DFT results

When the fcc Cu Σ19(331)[1-10] STGB containing a solute Ni atom (substituting for Cu 3.5 Å from the boundary plane, one solute atom per 1.11 nm²) is calculated with r2SCAN (remark: this method missed its lab check), the energy of the segregated solute minus that of the solute on a substitutional site in bulk Cu is 0.01 eV.